Calculated properties

Al$_3$RhN [Pm-3m]
functional: PBEsol
density of states N(E) averaged over approximately E$_F$ ± 0.2 eV: 0.280 states/eV per atom